First-principles data

According to r2SCAN+rVV10, the removal of one surface atom as AlO(g) on initially bare Al(111), after adsorbing 1.2 O per nm² (0.83 nm² cell) (remark: not checked against measurements; an upper bound) has a lowest-energy removal cost among the sites examined, any ligands taken off the surface of 6.30 eV.